First-principles data

1. trigonal AsHfSbZr [P3m1, no. 156]: AM05 (remark: doubtful: it includes the strain energy of another functional's geometry) formation enthalpy -0.9 eV/atom